Computed values

(10-10) surface of LaCl3, top La atom (originally bonded to 8 Cl) carrying 1 OCH3 (the surface has 1 Cl fewer), 1.96 nm^2 surface supercell by r²SCAN+rVV10 → atoms-in-molecules (AIM) Bader charge of La 2.16 e, total Bader charge on the ligands -0.68 e, Δz(La), outward positive -0.01 angstrom, minimum bond length of the La atom to the surface 2.89 angstrom, residual coordination number of the La atom to the surface 7